ZrTi2RuN4 (R3m); DFT-PBEsol; cell volume per atom: 10.0 Å^3/atom
ordered Al0.75In0.25P0.5As0.5 (Pmm2); DFT-r2SCAN; bulk modulus: 78 GPa